| formula | space group | case | functional | remark | result |
|---|---|---|---|---|---|
| B20 RhGe | P213 | r2SCAN structure | LAK | - | average Fermi velocity 3.57 ×10⁵ m/s |
| TiO2 in its anatase form | - | (112) film, 0% epitaxial strain, I41/amd phase, ideal anatase axes, a ≤ b | PBEsol on r²SCAN+rVV10 geometries | this method missed its lab check | ε_∞ along a 6.88; relative permittivity at optical frequencies for E ∥ b 6.88; cc component of the high-frequency dielectric tensor ε_∞ 6.29 |
| a-InGaO (In:Ga = 3:1) | - | O atom (neighbours Ga at 1.92 Å (which has 4 O), In at 2.07 Å (5 O), In at 2.24 Å (6 O)), defect-free, melt-quenched sample 3, broadened by 1 eV, energy scale aligned to the experimental peak of ZnO | LAK with a full core hole on r²SCAN geometries | not checked against measurements; a learned potential made the glass | absolute height of the 1st of 3 peaks in the oxygen K-edge absorption spectrum 1.01 Mb; maximum cross-section σ_max of O K-edge absorption peak 2 of 3 0.88 Mb; peak absorption cross section σ_peak at the oxygen K edge (3rd peak out of 3) 0.63 Mb |
| gas-phase dissociative ionization e⁻ + ZnEt(nPr) → Zn(nPr) + C2H5⁺ + 2 e⁻ | - | - | r²SCAN-D4//ωB97X-D3(BJ) | not checked against measurements | minimum energy thermochemically required for the reaction at 0 K 10.85 eV |
| aqueous reaction of water with the SiGe model cluster GeH2(SiH3)-SiH3 that breaks the Ge–Si bond | - | adduct-free direct route in pure H₂O, 3 explicit waters in addition to the reactants | PBE0-D3(BJ)/SMD//B3LYP-D4 | this method missed its lab check; in ωB97M-V/SMD it lies below a neighboring minimum, so is no barrier from that side | ΔG(separated reactants → TS2) at 25 °C with 2 H transfers in TS2 176.5 kJ mol⁻¹ |
| amorphous mixed oxide of indium, gallium and zinc in the atomic proportions 1:1:2 | - | In atom (bonded to 6 O at 2.13 to 2.40 Å), defect-free, melt-quenched sample 2 | HSE06 on r²SCAN geometries | such values missed their lab check, which had only other elements; a learned potential made the glass; the sign means little, as η is near 1 | ¹¹⁵In quadrupole coupling C_Q (eQV_zz/h) 199 MHz |
| CsCl-type ScPt | - | geometry optimized at the r²SCAN level | r²SCAN + Boltzmann transport with a constant mean free path | this method missed its lab check; the lattice has imaginary phonons at 295 K in one or more functionals; the bands' parts of the mean Hall coefficient nearly cancel, so unequal scattering could change even its sign | Hall carrier density at 295 K from the absolute value of the average Hall coefficient 32.8 ×10²² cm⁻³; μ_H(295 K) per nm of mean free path 0.253 cm²/(V s) |
| o-HfO2 | Pca21 | nickel interstitial (Ni_{i}) | r²SCAN with HSE06 band edges | a lower state may be missing; less sure for a partly filled d or f shell; the host's gap may be too narrow | (0/2-) defect level above the top of the valence band 4.87 eV; (0/2-) defect level below the bottom of the conduction band 1.22 eV |
| wurtzite AlN containing 8.33 at.% indium relative to total cations | - | zero stress, single Al44In4N48 SQS, monodomain state | DFT-LDA | not checked against measurements | piezoelectric tensor component e33 1.55 C/m²; piezoelectric tensor component e31 -0.65 C/m²; piezoelectric tensor component e15 -0.38 C/m²; effective piezoelectric stress coefficient e31,f of a clamped film -1.13 C/m² |
| Pca2₁ HfO2 with In on 12.5% and Ta on 12.5% of the cation sites | - | zero external stress, random alloy modelled by one Hf24In4Ta4O64 SQS | DFT-LDA | not checked against measurements | lattice constant a 5.185 Å; unit-cell dimension along the b axis 4.970 Å; c-axis length 5.003 Å |
| a-GaZnO (Ga:Zn = 1:1) | - | Ga atom (bonded to 4 O and 1 H; to 4 O without the defect; 2.18 Å from the defect) at interstitial H (charge -1; as H on metal; nearest metals Ga at 1.6 Å, Ga at 2.2 Å, Ga at 3.0 Å, Zn at 3.1 Å and Zn at 3.3 Å) | r2SCAN meta-GGA | such values missed their lab check; a learned potential made the glass; usually not the lowest form at this charge | ⁷¹Ga NMR quadrupolar coupling parameter C_Q 26.4 MHz; electric field gradient asymmetry parameter 0.84 |
| gaseous MnCl2 | - | name: manganese dichloride | binary-encounter-Bethe (BEB) theory on Hartree-Fock orbitals with an ωB97M-V threshold | not checked against measurements; its ionization threshold is unsure; Hartree-Fock's electronic state may differ from DFT's | total electron impact ionisation cross-section at 100 eV 9.11 Å²; total electron impact ionisation cross-section at 200 eV 7.27 Å²; total electron impact ionisation cross-section at 500 eV 4.35 Å²; total electron impact ionisation cross-section at 1000 eV 2.67 Å² |